{"formula": "Si: the Si(001) surface with 1 N and 3 O added, structure 119d33", "xc": "PBEsol", "energy relative to the starting structure [eV]": -4.28}